Simulation summary

We ran rev-vdW-DF2 on Ir(acac)(CO)2 adsorbed on Si-terminated IrSi(011) (axes b < a < c) precovered with 6.4 Cl per nm² (1.57 nm² cell, acac: acetylacetonate) (remark: the surface itself rearranges; the layer rearranges into a higher form than its reference, and a lower one may exist) and found that its shortest Ir–Si bond length between adsorbate and surface is 2.36 Å, its shortest bond from adsorbate Ir to surface Ir is 2.72 Å, its shortest O–Si bond length between adsorbate and surface is 1.67 Å, its shortest C–Ir bond length between adsorbate and surface is 2.01 Å, its longest carbon-carbon bond length in the adsorbate is 1.50 Å and its maximum C-O bond length within the adsorbate is 1.32 Å.